transition-state theory on r²SCAN+rVV10 gives the reaction O-H* + MoCl5 → O-MoCl4* + HCl at a full inhibitor layer of benzotriazole (bound by benzotriazole + OH* → C6H4N3* + H2O; 2.1 per nm²), less one molecule per cell, on amorphous SiO2 with 4.1 OH per 100 Å² of surface (1.45 nm² supercell, gas pressure 10 Pa) (remark: not checked against measurements; one patch of a glass that a learned potential made; the reference layer relaxed to a lower form; the slab has a lower form; with estimated vibrations) a base-10 logarithm of the product desorption rate constant in s⁻¹ at 400 °C of 12.8 and a log10 of the reaction probability at 400 °C of -3.6.